BaB2PbO6 [R-3], +3% biaxial strain in the (10-10) plane
functional: GGA-PBEsol
static permittivity: 14

SrClBr [P2_1/m]
functional: GGA-PBEsol
static permittivity: 6

RbNa2SbSeS3 [Cm]
functional: r²SCAN
static permittivity: 8

Na5HBr3F [Cm]
functional: r²SCAN
static permittivity: 12

YInO3 [Pnma], +0.75% shear strain between [001] and [010]
functional: GGA-PBEsol
static permittivity: 38
lab value: unstrained YInO3 (hexagonal, P63cm): static permittivity 10 (298 K, impedance analysis)

RbClF2 [R-3m]
functional: r²SCAN
static permittivity: 6

wurtzite MgSe, ε_biax = +2% in the (0001) plane, all other strains zero
functional: PBEsol+D3(BJ)
static permittivity: 7

thortveitite (Sc2Si2O7) [C2/m]
functional: r2SCAN+D3(BJ)-ATM
static permittivity: 10

Ag2Al2STeSe2 [C2], -0.5% biaxial strain in the (001) plane
functional: GGA-PBEsol
remark: doubtful
static permittivity: 10

ilmenite-type ZnSnO3, (0001) plane strained biaxially by -3%
functional: r²SCAN
static permittivity: 12

scheelite ScVO4
functional: r²SCAN
static permittivity: 22

Cs2GeCl5Br [I4mm]
functional: GGA-PBEsol
static permittivity: 6

pyrite-type GeN2 [Pa-3], ε_biax = +1.5% in the (001) plane, all other strains zero
functional: r2SCAN+D3(BJ)
static permittivity: 16

LaAgO2 [P6_3/mmc]
functional: GGA-PBEsol
static permittivity: 12

SrHfF6 [Fm-3m]
functional: r²SCAN
static permittivity: 5

CsB2NbO6 [R-3m]
functional: N12
static permittivity: 12

scheelite-type HfSiO4 [I4_1/a]
functional: r²SCAN
static permittivity: 14
lab value: HfSiO4 (amorphous): static permittivity 11

Mg4HfSiO8 [F-43m]
functional: GGA-PBEsol
static permittivity: 10

CaCdOS [P6_3mc], lattice parameters set to CaCdOSe values
functional: r2SCAN+D4
static permittivity: 12

B4PAs2Sb [Pmm2]
functional: GGA-PBEsol
remark: doubtful
static permittivity: 11

Zn2SnO4 [Imma]
functional: r²SCAN
remark: doubtful
static permittivity: 14

MgZn7S8 [P3m1]
functional: r²SCAN
static permittivity: 8

Ca3Al2O6 [I4/mmm]
functional: r²SCAN
static permittivity: 16
lab value: Ca3Al2O6 (Pa-3): static permittivity 14.5 (ceramic, microwave frequency, sintered at 1425 C)

BaB2ZrS3O3 [P1]
functional: GGA-PBEsol
static permittivity: 12

hexagonal CdTe
functional: GGA-PBEsol
remark: doubtful
static permittivity: 12
lab value: CdTe (F-43m): static permittivity 10.6 (297 K, from infrared measurement)

c-BAs, at 12 GPa
functional: AM05
static permittivity: 10

NaGeCl3 [R3c]
functional: GGA-PBEsol
static permittivity: 8

In2STe2 [Cm]
functional: r²SCAN
static permittivity: 12

GeS2 [I-42d]
functional: GGA-PBEsol
static permittivity: 9

CsNO3 [Pmmn], (100) plane strained biaxially by +2%
functional: SOGGA
static permittivity: 7
lab value: unstrained CsNO3 (phase not stated): static permittivity 8.3 (single crystal, along c, 298 K, at 500 kHz)

Sr2Ca4TeSe5 [C2]
functional: GGA-PBEsol
static permittivity: 13

CsYIn2Br6 [R3]
functional: r²SCAN
static permittivity: 13